Formula; Symmetry; Case; Method; Result
triclinic Lu3CuO6; #2; +1% [100] uniaxial strain; DFT-r2SCAN; "strain energy 0.671 meV/atom; tension-positive uniaxial stress 1.753 GPa"
LuSc3S4F4; I4mm; +2.25% biaxial strain in the (110) plane; r2SCAN+SOC; "strain energy 7.942 meV/atom; average in-plane stress (σxx + σyy)/2 (tensile > 0) 3.724 GPa"